When a neutral germanium-site vacancy in alpha-GaGeTe (Ge-rich chemical potentials) is calculated with r2SCAN+rVV10, the defect formation enthalpy ΔHf is 1.28 eV.
When a neutral iridium-site vacancy in 6H-SrIrO3 (space group C2/c, No. 15) (8f (0.02, 0.34, 0.15), under iridium-rich growth conditions) is calculated with DFT (r2SCAN), the defect formation enthalpy ΔHf is 0.58 eV.
We ran DFT (r2SCAN) on a neutral tellurium-site vacancy in Zr3Te (space group P4_2/n, No. 86) (Te-rich chemical potentials) and found that its defect formation enthalpy ΔHf is 4.15 eV.
When a neutral scandium-site vacancy in ScFeB4 (space group Pbam, No. 55) (Sc-rich chemical potentials) is calculated with DFT (r2SCAN), the defect formation enthalpy ΔHf is 4.96 eV.